DFT results

formula  case  functional  result
AlN in the flat-layer P6_3/mmc-type hexagonal structure (planarity imposed), 33.3% of cation sites occupied by Y  epitaxially strained to the (0001) plane of the wurtzite phase at +2% biaxial strain, single Al32Y16N48 SQS  r²SCAN+rVV10  Q_Bader(Al), mean 2.49 e; Q_Bader(Y), mean 1.95 e; Q_Bader(N), mean -2.31 e
layered hexagonal (held flat) AlN with Mg on 12.5% of the cation sites and Hf on 12.5% of the cation sites, with the dopants confined to every second basal plane  Al36Mg6Hf6N48 supercell, zero stress  r²SCAN+rVV10  Q_Bader(Al), mean 2.51 e; Q_Bader(Mg), mean 1.71 e; Q_Bader(Hf), mean 2.36 e; Q_Bader(N), mean -2.39 e
ZB AlN containing 4.17% strontium and 4.17% germanium (cation basis)  zero stress, one Al44Sr2Ge2N48 special quasirandom structure (SQS)  r²SCAN+rVV10  Q_Bader(Al), mean 2.49 e; Q_Bader(Ge), mean 2.03 e; Q_Bader(Sr), mean 1.38 e; Q_Bader(N), mean -2.42 e
rock salt Al0.67Sc0.33N with Si on 2.08% of the cation sites and C on 2.08% of the anion sites  stress-free, one quasi-random Al31Sc16SiCN47 cell  r²SCAN+rVV10  Q_Bader(Al), mean 2.52 e; Q_Bader(Sc), mean 1.89 e; Q_Bader(Si), mean 2.98 e; Q_Bader(N), mean -2.31 e; Q_Bader(C), mean -2.76 e
HfO2 + 12.5 at.% Al + 6.25 at.% Mo (cation basis), orthorhombic Pbca, antipolar  zero stress, one Hf26Al4Mo2O64 special quasirandom structure (SQS)  r²SCAN+rVV10  Q_Bader(Al), mean 2.59 e; Q_Bader(Hf), mean 2.73 e; Q_Bader(Mo), mean 2.84 e; Q_Bader(O), mean -1.36 e